{"compound": "TiAg₂Al", "space_group": "P4mm, tetragonal", "method": "EAM (force field)", "lowest optical phonon frequency at Γ (imaginary shown as negative) [cm⁻¹]": 80.57}
{"compound": "SrZnAsF", "space_group": "P4/nmm", "method": "PET-OMAD-S (machine-learned potential)", "elastic tensor component C44 [GPa]": 32.65, "Voigt-Reuss-Hill Poisson ratio ν_VRH": 0.268, "polycrystalline longitudinal sound velocity [km/s]": 4.226, "speed of sound (shear waves, polycrystal) [km/s]": 2.381, "Debye temperature from elastic constants [K]": 297.4}